DFT results

[LDA] niggliite (PtSn), (11-20) plane strained biaxially by +1.5%: near-Fermi-level density of states (DOS, window half-width ≈ 0.2 eV) = 0.413 states/eV per atom, average band velocity magnitude at EF = 8.727 10⁵ m/s